When niobium diffusion by exchange with a vacancy in orthorhombic Si₂Ti [#63] (Ti-site substitution plus Ti vacancy, a < c < b cell convention) is calculated with DFT-r2SCAN, the Bader charge on Nb in the most stable configuration is 0.93 e, the magnetic moment of the niobium atom in the minimum-energy configuration is 0 Bohr magnetons, the defect-induced volume change upon relaxation, lowest-energy state is -3.3 Å3, the shortest Nb–Si interatomic distance in the most stable configuration is 2.59 Å and the shortest Nb–Ti interatomic distance in the most stable configuration is 3.33 Å.
We ran rev-vdW-DF2 on an ordered monolayer of the phosphonic acid C11H25O3P (R-PO(OH)2 → RPO3H* + H*, R = undecyl, H* on a surface anion) on clean GaN(10-10) (areal density 3.04 nm⁻², 1-molecule supercell) (remark: this kind of calculation missed its lab check; protons moved, so the layer isn't quite the equation's product) and found that its adlayer thickness from the outermost atom of the uncoated surface to that of the adsorbates, disregarding hydrogen is 10.7 Å.
When F on O's site next to In on Hf's site in monoclinic HfO2 [P21/c] (on the O site with 3 Hf neighbours at a mean 2.08 Å, net spin 1 μB at charge +1 and 0 μB at charge 0) is calculated with DD-r2SCAN (remark: the host itself traps this carrier about as well), the ε(+/0) − Ev is 0.84 eV and the donor ionization energy (+/0) is 5.75 eV.
We ran r2SCAN on r2SCAN+rVV10 geometries on an unsupported 6-cation-layer (111) slab cleaved from ferroelectric o-HfO₂ (Pca21) (polar axis c, with 1 × (OH⁻ added on the positive face and H⁺ added on the negative face), doped with 1 Al for Hf and 1 interstitial H per 45 Å² cell, dopants in the outermost cation layer at the polarization's negative face) (remark: the same calculation in r2SCAN+rVV10 missed its lab check; includes a lasting rearrangement of the host) and found that its energy of segregation from the centre of the film (negative if exothermic) is -1.220 eV per Al.
We ran RPBE-D3//r2SCAN+rVV10 on H2Se adsorbed on bare monoclinic ZrO2(-111) (coverage 0.75 per nm², intact) (remark: not checked against measurements; at best metastable, as a reacted form is lower in r2SCAN+rVV10) and found that its adsorption energy, defined as E(adsorbate/surface) − E(surface) − E(free adsorbate) is -0.51 eV.
When a Hf atom (in C4H12HfN2; bonded to 2 N, and to 3 O of the surface) of the adsorbed product of the step O-H* + O-Hf(NMe2)3* → (O)2Hf(NMe2)2* + HNMe2 (earlier: Hf(NMe2)4 binds at O-H and loses NMe2 as HNMe2) on OH-terminated amorphous InGaZnO₄ (6.9 OH nm⁻²) (coverage 0.86 × 10¹⁴ cm⁻²) is calculated with HSE06 ΔSCF on r2SCAN+rVV10 geometries (remark: not checked against measurements; one small patch, and a learned potential made the glass; the surface is metastable, as it has a lower form; the product may have lower forms; less sure for a transition metal in a compound), the ΔEb(Hf 4f7/2) with respect to Hf with 4 N nearest neighbors in gaseous Hf[N(CH3)2]4 is -0.08 eV.
We ran rev-vdW-DF2 on the reaction Ru(acac)3* → Ru(CH3C(O)CC(CH3)O)(acac)2* + H* on Al-terminated RuAl(100) precovered with 11.2 H per nm² (1.61 nm² cell, acac: acetylacetonate) (remark: this method missed its lab check on clean surfaces' barriers; the barrier may be far too high, as the path may not begin at the reactant's lowest pose; it binds differently on the clean surface) and found that its ΔEa,app (covered − clean), with gas-phase reference states is -1.19 eV.
We ran LAK on r2SCAN geometries on an O atom (neighbours Ga at 1.84 Å (which has 4 O), Ga at 1.86 Å (4 O), Ga at 1.99 Å (4 O); H at 2.28 Å; 2.28 Å from the defect) at an O vacancy holding one H (charge +1; as H on metal; the missing O was bonded to 3 Ga; nearest metals Ga at 1.7 Å, Ga at 1.9 Å, Ga at 2.2 Å, In at 3.2 Å and Ga at 3.7 Å) in amorphous In-Ga-O with In:Ga = 1:2 (remark: such values missed their lab check; a learned potential made the glass; includes a lasting rearrangement of the glass) and found that its electric quadrupole coupling constant C_Q of the O-17 nucleus is 5.90 MHz and its quadrupole asymmetry parameter η is 0.20.